Simulation summary

Q: What does SevenNet-l3i5 (machine-learned potential) give for Hf₂V₂C₃ (C2/m)?
A: The average volume per atom is 12.1 Å^3/atom.